Simulation summary

Sn₃TeSe₂ (space group No. 62) by r2SCAN+rVV10 => net magnetic moment 0.00 μB/atom